First-principles data

triclinic O₂₁S₆Sb₂ (P1̄, triclinic), Te_Sb, atomic position 2i: 0.24, 0.08, 0.74 by r2SCAN+rVV10 with HSE06 band edges -> E(+/0) - E_VBM 3.15 eV, E_CBM - E(+/0) 2.83 eV, E(0/-) - E_VBM 3.23 eV, E_CBM - E(0/-) 2.75 eV
triclinic BaFO₄Ru (P1̄, triclinic), (010) surface plane, O termination above O by r2SCAN meta-GGA -> work function Φ 5.93 eV
cubic zinc chromium telluride (ZnCr₂Te₄) (Fd3̄m, cubic), (111) surface plane, half a layer of Cr termination above Zn by r2SCAN+rVV10 -> outward displacement of the outermost Cr atoms relative to the slab centre -0.26 Å
cubic lanthanum telluride (La₃Te₄) (I4̄3d, cubic), (110) surface plane, half a layer of Te termination above La by r2SCAN+rVV10 -> outward displacement of the outermost Te atoms relative to the slab centre -0.01 Å
NbS3 (P21/c), As on S's site, site 4e at 0.13 0.07 0.92 by HSE06 hybrid DFT -> E(+/0) - E_VBM 0.41 eV, E_CBM - E(+/0) 0.69 eV, E(0/-) - E_VBM 0.93 eV, E_CBM - E(0/-) 0.16 eV
Bi12Ti0.667Sn0.333O20 (I23), random alloy by r2SCAN meta-GGA -> mixing energy 0.0 meV atom⁻¹, solid-solution interaction parameter W 0.003 eV per shared site, density 8.99 g/cm³, departure of the cell volume from Vegard's law (positive if larger) 0.0 %
rhombohedral Y₂Co₃Ni intermetallic (R3̄m, rhombohedral), (101̄1) surface plane, Co termination above Y and, on the other side, Y termination above Co₂Ni by r2SCAN meta-GGA -> surface energy γ̄ (mean of top and bottom surfaces) 1.76 J/m2, mean tensile surface stress averaged over in-plane directions 3.5 N/m
monoclinic Br₆GdSb (C2, monoclinic) by r2SCAN+rVV10 -> absolute local spin moment on Gd including SOC 6.95 Bohr magnetons, net spin moment μ_S from a spin-orbit calculation 6.98 μB per formula unit
wurtzite GaN (P63mc), Ge on Ga's site next to Ge on Ga's site by r2SCAN meta-GGA -> complex binding energy for (Ge_Ga–Ge_Ga)•• formed from Ge_Ga• + Ge_Ga• (positive means attraction) -0.50 eV
B3 beryllium selenide, vanadium substitutional on Be by r2SCAN with HSE06 band edges -> E(+/0) - E_VBM 1.70 eV, E_CBM - E(+/0) 1.79 eV, E(0/-) - E_VBM 3.42 eV, E_CBM - E(0/-) 0.07 eV
phenacite-type dilithium molybdate, (101̄1) surface plane, O (out of LiO) termination above Li, Li, O, Mo, O, O and O, from the bulk band edges by r2SCAN meta-GGA -> EA 3.15 eV
Ca2Ta2O7 (C2/m), Ti on Ta's site, in the growth that favours it most by r2SCAN with HSE06 band edges (remark: further charges may be stable) -> ΔH_f (E_F = E_VBM + E_g/2) 0.22 eV
orthorhombic dinickel germanide, V_Ge×, under germanium-rich conditions by r2SCAN meta-GGA -> energy of formation 1.55 eV
Co₀.₂₅Zn₀.₇₅TiO₃ (R3̄, rhombohedral), randomly mixed alloy by r2SCAN+U -> mean abs. μ_spin in Co spheres 2.59 Bohr magnetons
Ca2GaAlO5 (Ima2), random alloy by r2SCAN meta-GGA -> mixing energy 2.0 meV atom⁻¹, solid-solution interaction parameter W 0.037 eV per shared site, density 4.06 g/cm³, departure of the cell volume from Vegard's law (positive if larger) 0.0 %
tetragonal CuN₂P (I4̄2d, tetragonal), S_N by r2SCAN with HSE06 band edges -> zero-phonon energy for hole capture at a centre of charge -1 2.28 eV, lattice reorganization energy λ (h⁺ capture, initial q = -1) 0.51 eV, average phonon energy for hole capture in charge state -1 59 meV, classical activation energy for non-radiative capture of a hole by the defect with charge -1 1.54 eV, luminescence peak if a centre of charge -1 captures a hole radiatively 1.77 eV, PL band width W(300 K) for hole capture by the -1 state 0.45 eV
(Ti₀.₂₃₈Hf₀.₇₆₂)₂Cu (I4/mmm, tetragonal), randomly mixed alloy by r2SCAN meta-GGA -> cell volume per atom 17.8 A^3/atom
trigonal barium gallium tin hydride (BaGaSnH) (P3m1, trigonal), V_Sn, chemical potentials set by the host's decomposition products by r2SCAN with HSE06 band edges -> formation energy in the -2 charge state with the Fermi level at the valence band maximum 3.00 eV
tetragonal niobium rhodium gallium antimonide (Nb₂Rh₂GaSb) (I4̄2d, tetragonal), (001) surface plane, 2 Rh termination above Nb₂GaSb, from the bulk band edges by HSE06 hybrid DFT -> ionization potential 4.73 eV
Fe2TeO6 (P42/mnm), (001) surface, ending in FeO2 over TeO2 by r2SCAN+U -> computed surface band gap 1.82 eV
monoclinic ordered In₀.₁₂₅Al₀.₈₇₅N (Cm, monoclinic), N_Al, site multiplicity 4, Wyckoff letter b, coordinates 0.34, 0.25, 0.18 by HSE06 hybrid DFT (remark: further charges may be stable) -> E(-/2-) - E_VBM 3.96 eV, E_CBM - E(-/2-) 0.59 eV
orthorhombic vanadium iron boride (VFe₂B₄) (Immm, orthorhombic), (112) surface plane, B termination above FeB by r2SCAN meta-GGA -> atom-projected moment m of the Fe atoms closest to the surface 2.29 Bohr magnetons
Ge(Se₀.₉₃₇₅O₀.₀₆₂₅)₂ (I4̄2d, tetragonal), randomly mixed alloy by r2SCAN+rVV10 (remark: The cell didn't keep the structure that is given, since its atoms moved up to 0.9 Å from their sites, so its values are those of a distorted form) -> cell volume per atom 26.4 A^3/atom
monoclinic lithium rhenium oxide (Li₅ReO₆) (C2/m, monoclinic), Oᵢ by r2SCAN with HSE06 band edges -> E(+/0) - E_VBM 2.23 eV, E_CBM - E(+/0) 1.37 eV